{"compound": "Hf3S2Se2Te2", "system": "P substituting for Te in a sheet, 1 in 6", "method": "GGA-PBEsol", "near-Fermi-level density of states (DOS, window half-width ≈ 0.4 eV) [states/eV per atom]": 0.128}